First-principles data

formula, space group, method, result, experiment
Cs2HfS3, C2/m, DFT-PBE, mean atomic volume 39.2 Å³ per atom, -
Cs3Fe2Cl9, #164, r2SCAN+U+rVV10, crystal density 3.58 g/cc, -
YbVO4, I41/a, DFT-PBEsol, Hubbard-I f-to-conduction-band excitation energy 6.9 eV, -
RbLiS, #198, DFT-r2SCAN, heat of formation -1.34 eV per atom, -
trirutile V2WO6, -, DFT-r2SCAN, crystal density 6.69 g/cc; energy relative to competing phases -21 meV per atom; cohesive energy (E_coh) 6.36 eV per atom, density = 6560 kg/m³
Ac2CuO4, #139, DFT-r2SCAN, heat of formation -2.83 eV per atom, -
NaF3, #166, DFT-PBE, total magnetic moment per atom 0.00 μ_B/atom, -
Ba2MnTcO6, #164, DFT-r2SCAN, crystal density 6.52 g/cc; energy relative to competing phases 23 meV per atom; cohesive energy (E_coh) 5.56 eV per atom, -